Calculated properties

Fr4OCl2, slab model of the (100) surface, around 14 Å in thickness, indices relative to the ordered structure's axes, outermost Fr exchanged for Cs by PBEsol => mean NN distance 3.018 Å, thickness between the outermost atoms 11.77 Å, nearest-neighbour distance from a substitution site to the rest of the slab 2.909 Å
(100) tetragonal Sc4CS3 surface [I4/mmm], 10.1-Å-thick slab by SevenNet-l3i5 (machine-learned potential) => specific surface energy 0.5 J m-2
Sr4Ag2Cu2BiAs3 [Imm2] by PET-OMat-S (machine-learned potential) => V/N 26 Å³ per atom
CdSnBi2 [I-42d], (110) surface, 9.5 Å film by mBEEF => E_vac − E_CBM 4.4 eV
tetragonal Ta4FeCo [I422], neutral V_Co defect, cell size N_atoms = 24 by r²SCAN => density of electronic states g(E) within roughly 0.4 eV on either side of the Fermi level 1.035 states/eV per atom
tetragonal Fe2CoPtNi2 [P4mm] by HISS => calculated energy band gap 0.0 eV
orthorhombic BaCu4Se3 [Cmcm], neutral V_Ba defect, supercell size: 32 atoms, reference: pure elements by TM (remark: doubtful: it includes the strain energy of another functional's geometry) => E_form 4.8 eV
monoclinic Sr2GaSbP [P2_1/m] by r²SCAN => V/N 30 Å³ per atom
monoclinic CsCaMnCl6 [C2], neutral Cl_i defect, supercell size: 27 atoms, reference: pure elements by r2SCAN+rVV10 (remark: doubtful: it includes the strain energy of another functional's geometry) => E_form -0.6 eV
(100) orthorhombic HfNiGe surface [Pnma], 6.4-Å-thick slab by r2SCAN+rVV10 => calculated energy band gap 0.0 eV
(110) tetragonal VSnO4 surface [I4_1md], 9.2-Å-thick slab by GAM (remark: doubtful: it includes the strain energy of another functional's geometry) => specific surface energy 0.5 J m-2
hexagonal CsGdS2 [P6_3/mmc], P_S defect, substitution level 1/16 by r²SCAN => largest local magnetic moment (spin contribution) 7.023 μ_B
HoPO4, slab model of the (110) surface, ca. 10 Å thick, outermost oxygen exchanged for sulfur by PBEsol => largest local magnetic moment (spin contribution) 3.735 μ_B
monoclinic Li2MnTeO6 [C2], neutral V_O defect (site 2 of 3), cell size N_atoms = 30 by r²SCAN (remark: doubtful: a reported test of magnetic order or of stability may not show what is said of it) => largest displacement of a host atom 1.546 Å
tetragonal ScAg4 [I4/m], Pb_Ag defect, dopant: Pb, 25% by PBEsol (remark: doubtful: the average over energy may be far from the value at the Fermi level itself, and can even change the other way) => density of electronic states g(E) within roughly 0.4 eV on either side of the Fermi level 0.444 states/eV per atom
monoclinic W4MoS7Se3 [Cm], two-dimensional crystal, number of layers: 1 by rVV10 => cleavage energy 0.4 J m-2
(100) orthorhombic Rh3In surface [Pmmn], 9.0-Å-thick slab by r2SCAN+SOC => work function φ 4.7 eV
Au12ZnCu3 [Im-3m] by r²SCAN => density of electronic states g(E) within roughly 0.4 eV on either side of the Fermi level 0.273 states/eV per atom, energy relative to the composition-weighted average of Au3Cu and Au3Zn in their Pm-3m forms -4.176 meV atom⁻¹
hexagonal Ru5Ni3 [P-6m2] by HSE06 (remark: doubtful: it includes the strain energy of another functional's geometry) => E_form 0.2 eV per atom
monoclinic Cu4Cd2Si2Te3S5 [Pm] by HSE06 => calculated energy band gap 1.2 eV
tetragonal Nb5Ge2Sb [I4/mcm], neutral V_Nb defect (4-fold site), cell size N_atoms = 32 by r²SCAN => avg. 1NN radial relaxation around the defect (+ outward, − inward) -0.185 Å, largest displacement of a host atom 0.185 Å
GaAlBAs3 [Imm2], (100) surface, 3.8 Å film by HSE06 => calculated energy band gap 1.9 eV
TaRh [Pmma] by r²SCAN => density of electronic states g(E) within roughly 0.4 eV on either side of the Fermi level 0.784 states/eV per atom
trigonal Ba3Nb2TiO9 [P-3m1], neutral Ti_Nb defect, cell size N_atoms = 30 by r²SCAN => avg. 1NN radial relaxation around the defect (+ outward, − inward) -0.007 Å, largest displacement of a host atom 0.060 Å